Simulation summary

| crystal | symmetry | system | functional | remark | vacuum work function [eV] |
|---|---|---|---|---|---|
| monoclinic TaSn₃S₂Se₆ | P2/m, monoclinic | 2D sheet, 1L nanosheet | r2SCAN+D3(BJ)+SOC | doubtful | 5.4 |